DFT results

r2SCAN run on Zn₂Mn₃Cr₄SbS₈ (P31m), (202̄1) slab finished: γ_surf = 0.6 J/m^2
r2SCAN run on Na₇CuTa₄Sb₄O₂₄ (P4̄), (201) slab (remark: may be polar) finished: γ_surf = 1.3 J/m^2
r2SCAN run on SiO2 (Pn-3m), (311) surface (remark: may be polar) finished: γ_surf = 1.4 J/m^2; vs experiment: SiO2 (amorphous, fused silica): mean surface energy = 0.3 J/m² (approximate, solid-vapour)
PBEsol run on LaErIr2 (P4/mmm), (112) surface finished: γ_surf = 1.2 J/m^2
r2SCAN run on Zr₃P (P4₂/n), (411) slab finished: γ_surf = 1.9 J/m^2
r2SCAN run on Zr4InSi4 (Immm), (001) surface finished: γ_surf = 0.8 J/m^2
r2SCAN run on Y₃NiIr₂Al₃ (P6̄2m), (112̄0) slab, without spin polarization finished: γ_surf = 1.5 J/m^2